Simulation summary

MACE-MPA-0 (machine-learned potential) run on CoNiSi4 [#59], (1 0 0) surface, 5.6 Å film finished: E_surf = 1.42 J/m^2
MACE-MPA-0+D3(BJ) (machine-learned potential) run on trigonal Te [#152], neutral Te vacancy (VTe), 27-atom cell, from the pure elements (remark: doubtful: it relaxed to a cell whose proportions differ from the given one's by over 8%) finished: formation energy = 0.50 eV; vs experimental value: Te (P3121): vacancy formation energy = 0.8 eV (single crystal, approximate, from quenched-in acceptor concentration attributed to vacancies, quenching)
PBE run on Co, (0001) film, about 10 Å thick finished: magnetic moment = 1.61 μ_B/atom
PET-OMat-S+D3(BJ) (machine-learned potential) run on AlAsIn5P5 [#156], Ga atom occupying an Al lattice site (GaAl), 1 in 4 finished: energy of substitution = 0.38 eV
PBEsol run on alpha-Bi2Pd [#12], (0 1 0) surface, 8.5 Å film finished: average DOS within approximately ±0.2 eV of the Fermi level = 0.509 states/eV per atom
r2SCAN run on NiAl3 [C2/m], (010) surface, 6.9 Å film finished: workfunction = 4.26 eV
PBEsol run on HfN3NbTi [#44], (0 1 0) surface, 6.5 Å film finished: avg. NN distance rNN = 2.103 Å, distance between the top and bottom atomic planes of the slab = 4.579 Å, minimum interatomic distance = 2.001 Å
PBE run on CuH6NaZn2 [#225] finished: calculated density = 3.967 g/cm^3, avg. NN distance rNN = 1.950 Å, unit-cell parameter a = 7.205 Å, average bond length from Na to its 12 closest atoms = 2.547 Å, average bond length from Cu to its 12 closest atoms = 2.547 Å
optB88-vdW run on Ag3Li3Sn2 [#25], neutral interstitial Sn (Sn_i), under -1% of biaxial strain in the (001) plane (on the ordered crystal's own axes), 32-atom cell finished: average DOS within approximately ±0.4 eV of the Fermi level = 0.243 states/eV per atom
PBEsol run on ordered Ga0.8Al0.2Sb [#160], (11-20) surface, 8.7 Å film finished: E_vac − E_CBM = 4.04 eV
PBE run on FeB-type TiSi [Pnma], (100) surface, 6.5 Å film finished: workfunction = 2.97 eV
GLLB-SC run on S3Sb2 [#62] (remark: doubtful) finished: hole conductivity effective mass (directional harmonic mean) = 0.578 m0
r2SCAN run on AgGeLi2 [#166] finished: average DOS within approximately ±0.4 eV of the Fermi level = 0.161 states/eV per atom
PBEsol run on AgO4I [I41/a] (remark: doubtful) finished: average DOS within approximately ±0.4 eV of the Fermi level = 0.115 states/eV per atom
LDA run on InO4ScZn [#160], (11-20) surface, 8.5 Å film finished: E_vac − E_VBM = 5.72 eV
PBE run on B4CoCr4Fe [#83] finished: average DOS within approximately ±0.4 eV of the Fermi level = 0.880 states/eV per atom, spin polarization near the Fermi level = -4.19 %, maximum spin magnetic moment on a single atom = 1.627 μB
PBEsol run on Ge5Se2SnTe4 [#8] finished: G_VRH = 24.20 GPa, modulus of elasticity (Hill average) = 60.49 GPa, Poisson's ratio (Voigt–Reuss–Hill average) = 0.250
rev-vdW-DF2 run on SnO [Pmn21], sheet, 2 layers finished: E_vac − E_VBM = 5.38 eV; vs experimental value: SnO (P4/nmm): ionisation energy = 4.65 eV (film, p-type, measured in air, photoelectron spectroscopy in air)
PBE run on Al3AsP2 [#44] (remark: doubtful) finished: electron effective mass = 0.33 m0
optB88-vdW run on PtPdGe2 [P21], neutral Pt-on-Ge antisite (7-fold site), 32-atom cell finished: average DOS within approximately ±0.4 eV of the Fermi level = 0.356 states/eV per atom
PBEsol run on pyrite CoS2, (0 0 1) surface, 5.4 Å film finished: avg. NN distance rNN = 2.171 Å, distance between the top and bottom atomic planes of the slab = 3.974 Å, minimum interatomic distance = 2.158 Å
PET-OMAD-S (machine-learned potential) run on Ge2PbSi [#31] finished: lowest zone-center optical phonon frequency (negative if imaginary) = 34.28 cm^-1
PET-OMat-S (machine-learned potential) run on Cd2Sb2Sr [#164], (11-20) surface, 7.2 Å film finished: E_surf = 0.41 J/m^2
PW91 run on Ga2In2SSe3 [#156], Pb atom occupying an In lattice site (PbIn) (site 1 of 2), 25% Pb (remark: doubtful) finished: net spin magnetisation per cell = 0.218 μB, maximum spin magnetic moment on a single atom = 0.030 μB